Computed values

| crystal | case | method | remark | average cation Bader charge in cation layer 1 (counted from the positive polar surface) [e] | average cation Bader charge in cation layer 2 (counted from the positive polar surface) [e] | average cation Bader charge in cation layer 3 (counted from the positive polar surface) [e] | average cation Bader charge in cation layer 4 (counted from the positive polar surface) [e] |
|---|---|---|---|---|---|---|---|
| polar o-phase (Pca21) ZrO2 (111) film with 4 layers of metal ions and vacuum on both sides | polar along c, both faces bare | r2SCAN+rVV10 | not checked against measurements | 2.63 | 2.68 | 2.68 | 2.65 |